Calculated properties

Task: estimate the DFT-r2SCAN result for S<sub>O</sub> in monoclinic hafnium(IV) oxide (P2<sub>1</sub>/c) (O site in a shell of 3 Hf, mean radius 2.08 Å, charge states +2 and +1 with net moments of 0 μB and 1 μB respectively) (remark: it has rearranged away from the named sites; one charge is never the lowest (negative U); the host also self-traps holes; such energies were too low in their lab check).
Answer: vertical valence-band-to-defect transition energy, initial charge +2 3.82 eV